We ran ωB97M-V/C-PCM//B3LYP-D4 on H$_{3}$PO$_{4}$-assisted hydrolysis of the Si–N bond in the silicon nitride cluster model Si(NH$_{2}$)$_{2}$F-NHSiH$_{3}$ in aqueous solution (3 further explicit waters, etchant at 1 mol/L, associative path) (remark: this method missed its lab check) and found that its ΔG(isolated reactants → adduct IM6) at 25 °C is -27.2 kJ mol⁻¹, its Gibbs energy of the seventh transition state relative to the separated reactants (2 H transfers, 25 °C) is -17.4 kJ/mol, its Gibbs free energy of intermediate 7 (adduct) relative to the separated reactants at 25 °C is -66.9 kJ mol⁻¹, its Gibbs energy of the eighth transition state relative to the separated reactants (Si-N breaks, 25 °C) is -33.5 kJ/mol and its Gibbs free energy of the product complex relative to the separated reactants at 25 °C is -79.1 kJ mol⁻¹.
When the aqueous cleavage of the Si-N bond of Si(NH2)2F-NHSiH3 (a cluster model of silicon nitride) by water (helped by HF) (3 further explicit waters, etchant at 1 mol/L, associative path) is calculated with r2SCAN-D4/SMD//B3LYP-D4 (remark: this method missed its lab check), the ΔG(isolated reactants → adduct IM6) at 25 °C is -64.4 kJ mol⁻¹, the Gibbs energy of the seventh transition state relative to the separated reactants (Si-N breaks, 25 °C) is -52.7 kJ/mol and the Gibbs free energy of the product complex relative to the separated reactants at 25 °C is -87.2 kJ mol⁻¹.